Simulation summary

Task: estimate the r2SCAN+rVV10 result for monoclinic C₄H₁₄Br₂N₂ in #14.
Answer: calculated E_gap 5.3 eV

Task: estimate the r2SCAN+rVV10 result for triclinic C₁₁H₁₁NO₆ in #2.
Answer: 2p-projected electron count per C site in the occupied bands 2.7, occupied C 2p band centre relative to the VBM -4.35 eV, 1s-projected electron count per H site in the occupied bands 0.6, occupied H 1s band centre relative to the VBM -5.02 eV, 2p-projected electron count per O site in the occupied bands 4.6 and occupied O 2p band centre relative to the VBM -3.41 eV

Task: estimate the r2SCAN meta-GGA result for monoclinic Ni₃Sc₃Si in #12.
Answer: real part of the dielectric function at 633 nm -3.6 and absorptive part ε_2 of the complex permittivity for 633 nm light 19

Task: estimate the r2SCAN+U result for hexagonal PuCeCl₆ in #174.
Answer: electron density-of-states effective mass 8.9 m_0, N_C (300 K) 6.6e+20 cm^-3, energy separation to the next conduction band of the same spin 0.08 eV, absolute energy difference between the majority- and minority-spin conduction band edges 1.63 eV, effective mass of holes 41 m_0 and density of states effective mass of holes 13 m_0